pristine Ru(0001), reaction HfCl4 → HfCl3* + Cl* at a full inhibitor layer of butylamine (bound by BuNH2 → C4H10N* + ½ H2; 2.5 per nm²), less one molecule per cell,, 1.57 nm² cell by r²SCAN+rVV10 → Bader charge on the reacting Ru atom in the transition state 0.06 e, Bader charge on the reacting Hf atom in the transition state 2.03 e, Bader charge on the reacting Cl atom in the transition state -0.59 e